Q: What does r2SCAN give for Ra4SO3 [C2/m]?
A: The average distance from O to its 6 nearest neighbors is 2.877 Å and the average distance from S to its 6 nearest neighbors is 3.229 Å.

Task: estimate the r2SCAN result for La4SeO [Cm].
Answer: average distance from O to its 6 nearest neighbors 2.610 Å and average distance from Se to its 6 nearest neighbors 2.986 Å